DFT (r2SCAN) run on magnesium at the Σ3 (112)[1-10] symmetric tilt grain boundary in fcc aluminum, site of lowest segregation energy, one solute atom per 0.78 nm² finished: shortest Mg-Al distance from the solute = 2.84 Å, Bader charge of the Mg solute = 1.53 e, Voronoi volume of the Mg solute = 19.0 Å³